With r2SCAN, we obtain for an O atom (bonded to 1 In, 1 Ga and 2 Zn; 3.42 Å from the defect) at an O vacancy (charge +2; the missing O was bonded to 2 Ga and 1 Zn; nearest metals Ga at 1.8 Å, Zn at 2.0 Å, Ga at 2.1 Å, Ga at 3.3 Å and Ga at 3.7 Å) in amorphous InGaZnO4 of low density (5.53 g/cm³) (remark: not checked against measurements; a learned potential made the glass; without the cell's charged background, about 0.2 eV higher per unit of positive charge; with the core hole its sign may differ) an initial-state O 1s binding-energy shift (relative to its element's mean in the defect-free film) of 0.17 eV and an initial-state O 1s binding-energy shift (relative to the same atom without the defect) of 0.19 eV.

Calculations on the clean W(110) surface after uptake of 14.2 O atoms/nm² (surface area of 0.85 nm² per cell) with r2SCAN+rVV10 (remark: this method missed its lab check on level shifts) yield a work function of 6.47 eV and a change in work function from the unmodified surface of 1.53 eV.

Calculations on the reaction O-H* + MoO2Cl2 → O-MoO2Cl* + HCl at a full inhibitor layer of (dimethylamino)trimethylsilane (bound by SiMe3(NMe2) + H* → SiC3H9* + C2H7N; 2.8 per nm²), less one molecule per cell, on a-SiO₂ slab with 4.1 surface OH per nm² (A = 1.45 nm² per cell) with optB88-vdW//r2SCAN+rVV10 (remark: not checked against measurements; one patch of a glass that a learned potential made; the slab has a lower form) yield a transition-state energy (relative to the separated reactants) of 0.21 eV, an activation barrier (from the adsorbed state) of 0.74 eV, a reaction energy (from the separated reactants to the adsorbed products) of -0.26 eV and a reaction energy (from the separated reactants to the separated products) of 0.09 eV.

With HSE06, we obtain for a Si atom (bonded to 4 O at 1.60 to 1.64 Å; 4.0 Å from the defect's centre; 1.4 Å into the amorphous SiO2 from the Si/SiO2 interface at the channel's upper face) at a Si dangling bond (backed by three Si, a centre of the Pb family) (charge 0; spin moment 1 μB; 0.9 Å into the Si from the Si/SiO2 interface at the channel's upper face) in a stack of HfO₂/SiO₂/Si(110) (remark: one small model of the interface) an intrinsic-atomic-orbital (IAO) charge of Si (ground state) of 1.79 e.

With HSE06 on r2SCAN geometries, we obtain for an O atom (bonded to 1 In, 1 Ga and 1 Zn; 3.11 Å from the defect) at an O vacancy holding two H (charge 0; as two H on metals; the missing O was bonded to 2 In, 1 Ga and 1 Zn; nearest metals Zn at 1.9 Å, In at 2.2 Å, Ga at 2.3 Å, In at 2.6 Å and Zn at 3.1 Å) in amorphous In-Ga-Zn-O (In:Ga:Zn = 2:1:2) (remark: such values missed their lab check; a learned potential made the glass; includes a lasting rearrangement of the glass) a quadrupole coupling C_Q of ¹⁷O of 4.67 MHz.

With PBEsol + dilute-defect thermodynamics, we obtain for ZrSi (Cmcm) (off-stoichiometric, +0.2 at.% Zr) (remark: the same calculation in r2SCAN missed its lab check on diffusion in compounds; a lower path may exist) an effective activation energy at 300 °C of diffusion by the Si vacancy, formation plus migration (along b) of 5.64 eV, an effective activation energy at 300 °C of diffusion by the Zr vacancy, formation plus migration (along b) of 9.20 eV, an effective activation energy at 300 °C of diffusion by the Si antisite-vacancy pair, formation plus migration (along b) of 14.35 eV, an effective activation energy at 300 °C of diffusion by the Zr antisite-vacancy pair, formation plus migration (along b) of 4.50 eV, an effective activation energy at 300 °C of diffusion by the divacancy, formation plus migration (along b) of 7.17 eV and an effective activation energy at 300 °C of diffusion by the Si interstitial, formation plus migration (along b) of 9.03 eV.

With r2SCAN+rVV10, we obtain for Mo single atom + 2 V_S2 (adjacent columns) in free-standing 1H-MoS₂ monolayer (at its adsorption site) (remark: this method missed its lab check) a distance from the sheet's mid-plane of 1.55 Å.

With r2SCAN+rVV10 on rescaled rev-vdW-DF2 geometries, we obtain for the Ru(0001) slab with a single F-for-Ru substitution at 4.2 Å depth (remark: the same calculation in rev-vdW-DF2 missed its lab check on pure metals) a substitution energy (F taken from gaseous HF minus ½ H2, Ru returned to solid Ru) of 4.31 eV.